{"formula": "the gas-phase dissociative ionization e⁻ + ZnMe(OEt) → ZnMe⁺ + OEt + 2 e⁻", "xc": "PBE0-D3(BJ)//ωB97X-D3(BJ)", "remark": "not checked against measurements; a structure keeps a stray imaginary mode", "0 K thermochemical limit for the reaction [eV]": 10.80}
{"formula": "5-layer stack of GaSe in AbbA BccB AbbA BccB AbbA stacking", "case": "stacking written from the bottom layer up, anion sites capitalized", "xc": "rev-vdW-DF2", "remark": "not checked against measurements", "valence band maximum with respect to the top-surface vacuum level [eV]": -5.366, "CBM energy referenced to the top-surface vacuum level [eV]": -4.417}
{"formula": "the aqueous cleavage of the Si-O bond of Si(OSiH3)3-OH (a cluster model of SiO2) by F⁻ with NH4⁺", "case": "3 further explicit waters, etchant at 1 mol/L, its parts already together, associative path", "xc": "ωB97M-V/SMD//B3LYP-D4", "remark": "this method missed its lab check", "gas-phase electronic contribution to the activation free energy at 25 °C [kJ/mol]": -72.8, "continuum solvation contribution to ΔG‡ at 25 °C [kJ/mol]": 70.9, "zero-point energy contribution to the Gibbs free energy of activation at 25 °C [kJ/mol]": 7.8, "thermal enthalpy correction to ΔG‡ (excluding ZPE) at 25 °C [kJ/mol]": -0.8, "−TΔ‡S (25 °C) [kJ/mol]": 59.9}
{"formula": "YNi₂Ge₂ (yttrium nickel germanide)", "sg": "I4/mmm", "case": "geometry optimized at the r²SCAN level", "xc": "HSE", "Fermi velocity averaged over the Fermi surface [×10⁵ m/s]": 7.35}
{"formula": "amorphous ternary oxide containing indium and zinc in a mole ratio of 1 to 3", "case": "H on metal at an O vacancy holding two H (charge +2)", "xc": "LAK on r2SCAN geometries", "remark": "such values missed their lab check, which had only other elements; a learned potential made the glass", "²H C_Q magnitude (mean of 4 sites) [MHz]": 0.047, "smallest absolute ²H quadrupole coupling constant C_Q among 4 sites [MHz]": 0.038, "magnitude of the ²H NQCC C_Q, highest of 4 sites [MHz]": 0.053, "standard deviation (1σ) of the magnitude of the ²H quadrupolar coupling constant C_Q over 4 sites [MHz]": 0.007}
{"formula": "a-SiO₂ slab with 4.1 surface OH per nm²", "case": "reaction O-[C3H9Si]* + Ir(acac)3 → O-Ir(acac)2* + [C3H9Si]acac (Ir(acac)3 = tris(acetylacetonato)iridium) at a full inhibitor layer of (dimethylamino)trimethylsilane (bound by SiMe3(NMe2) + H* → SiC3H9* + C2H7N; 2.8 per nm²), less one molecule per cell,, 1.45 nm² slab cell, gas phase at 10 Pa", "xc": "transition-state theory on ωB97M-V//r2SCAN+rVV10", "remark": "not checked against measurements; a higher saddle may lie on the way; one patch of a glass that a learned potential made; the slab has a lower form; with estimated vibrations", "log10 k_fwd (k_fwd in s⁻¹, adsorbed reactant) at 250 °C": -16.4}
{"formula": "free-standing (010) slab of polar orthorhombic (Pca21) Hf₀.₅Zr₀.₅O₂ with 6 cation layers", "case": "polar axis [001], Hf planes alternating with Zr planes, NH-for-O substitution at a coverage of 1 per 27 Å² on each surface", "xc": "r2SCAN+rVV10", "remark": "not checked against measurements; sensitive to the arrangement of H", "mean QTAIM charge of the cations in cation plane 1 from the surface with the higher vacuum level [e]": 2.56, "mean QTAIM charge of the cations in cation plane 2 from the surface with the higher vacuum level [e]": 2.66, "mean QTAIM charge of the cations in cation plane 3 from the surface with the higher vacuum level [e]": 2.67, "mean QTAIM charge of the cations in cation plane 4 from the surface with the higher vacuum level [e]": 2.67, "mean QTAIM charge of the cations in cation plane 5 from the surface with the higher vacuum level [e]": 2.66, "mean QTAIM charge of the cations in cation plane 6 from the surface with the higher vacuum level [e]": 2.57}
{"formula": "GaN (gallium nitride)", "case": "Ge_N, q = 0, S = 1/2, approximately C1 symmetry", "xc": "HSE", "summed spin population Σρ(Ga) [electrons]": 0.25, "summed spin population Σρ(Ge) [electrons]": 0.40, "summed spin population Σρ(N) [electrons]": 0.35}